Calculated properties

DFT-r2SCAN predicts that Zn_i at the 30° Al-core Shockley partial in AlSb [F-43m] (Burgers vector 1/6⟨112⟩, line along ⟨110⟩, glide plane (111), core structure: glide set, with its core atoms paired along the line, one defect per 17.5 Å of line) has a distance from Zn to its nearest atom (in the bulk, charge 0) of 2.69 Å, a Löwdin charge of Zn (in the bulk, charge 0) of 0.83 e and a relaxation volume (in the bulk, charge 0) of 11.1 Å³.